First-principles data

Compound; Space group; System; Functional; Remark; Result
SnSi3; R3m; -; PET-OMAD-S (machine-learned potential); -; volume 23.3 Å³ per atom
Ba2ZrHfO6; Fm-3m, No. 225; -; hybrid DFT (HSE06); -; calculated smallest direct gap 4.897 eV
TiSi4C5; I-4m2, No. 119; -; PET-MAD-S 1.6 (machine-learned potential); -; formation energy -0.28 eV per atom
theta-aluminum(III) oxide; C2/m, No. 12; -1% uniaxial strain along [001]; DFT (PBE); -; "hole mass (harmonic mean over directions) 3.917 m_e; energy relative to the unstrained cell 0.840 meV/atom; uniaxial stress, positive in tension -2.745 GPa"
Ta5NbN6; Cm, No. 8; at 20 GPa; DFT (r2SCAN); -; "longest distance from Nb to its first shell of neighbours 2.137 Å; change in volume -5.406 %"
MoRh; R-3m, No. 166; -; DFT (PBE); -; volume 14.9 Å³ per atom
Ta4VN5; P-6m2, No. 187; +0.8% biaxial strain in the (0001) plane; WC; -; density of states within about 0.2 eV of the Fermi level 0.076 states/eV per atom
NbFe; Cmmm, No. 65; -; DFT (PBEsol); not the ground state; "density 8.786 g/cm³; mean distance to the nearest neighbour 2.589 Å; lattice constant a 3.215 Å; lattice constant b 4.308 Å; lattice constant c 4.060 Å; mean distance from the Fe site to its 14 nearest neighbours 2.813 Å"
GaAlNSb; R3m, No. 160; at 2 GPa; PBE+D3(BJ); -; volume 17.3 Å³ per atom
Ta2Nb2C3Si; R3m, No. 160; +1.5% uniaxial strain along [0001]; MACE-MPA-0 (machine-learned potential); -; "energy relative to the unstrained cell 1.798 meV/atom; uniaxial stress, positive in tension 3.109 GPa"
CoNi3Sn4; R3, No. 146; -; DFT (r2SCAN); doubtful: it includes the strain energy of another functional's geometry; formation energy 0.10 eV per atom
orthorhombic nickel monogermanide; -; +2% biaxial strain in the (001) plane; DFT-LDA; -; density of states within about 0.2 eV of the Fermi level 0.284 states/eV per atom
La3TiO6; P3m1, No. 156; -; DFT (PBE); -; "density 6.208 g/cm³; mean distance to the nearest neighbour 2.297 Å; lattice constant a 3.833 Å; lattice constant c 11.78 Å; mean distance from the Ti site to its 4 nearest neighbours 2.163 Å"
BST 50/50; P4/mmm, No. 123; P4/mmm order with 33% unlike pairs; DFT (PBEsol); -; energy relative to the Fm-3m order -6.918 meV/atom
Au3Cu; Pm-3m, No. 221; -; EAM (force field); -; bulk modulus 157 GPa
BiFeO2S; P4mm, No. 99; +4.5% uniaxial strain along [110]; DFT (PBE); -; net magnetic moment 0.00 μB per atom